DFT results

HSE06 hybrid DFT run on orthorhombic U2Rb2S5 (space group Cmce, #64) finished: calculated energy gap = 2.02 eV
r2SCAN+rVV10 run on CsInS2 (space group C2/c) finished: first-neighbor distance r(In–S) = 2.46 Å, first-neighbor distance r(Cs–S) = 3.50 Å
r2SCAN meta-GGA run on SrCoC (space group P21/c) finished: Im ε_inter at ħω = 3 eV = 7.5, Im ε_inter at ħω = 5 eV = 5.3
r2SCAN+rVV10 run on tetragonal cadmium diarsenide (space group I4_122, #98) finished: bulk modulus = 48 GPa
r2SCAN meta-GGA run on trigonal Nb2ZrBaO8 (space group P-3m1, #164) finished: V_zz(Ba) = -18.5 ×10²¹ V/m², EFG asymmetry parameter η at the Ba site = 0.00, modulus of the barium nuclear quadrupole coupling e²Qq/h = 106 MHz, highest zero-field quadrupole resonance frequency of the Ba nuclei = 52.8 MHz, V_zz(Zr) = -7.22 ×10²¹ V/m², EFG asymmetry parameter η at the Zr site = 0.00
r2SCAN meta-GGA run on Y3Au4Ge4 (space group Immm) finished: mean Bader charge on yttrium atoms = 1.74 e, mean Bader charge on gold atoms = -0.84 e, mean Bader charge on germanium atoms = -0.47 e
r2SCAN meta-GGA run on hexagonal Re5Er12C15 (space group P-62m, #189) finished: bulk modulus = 145 GPa
HSE06 hybrid DFT run on monoclinic C12H16Br2MnN8 (space group C2/c, #15) finished: calculated smallest valence-to-conduction band separation at the same k-point = 5.03 eV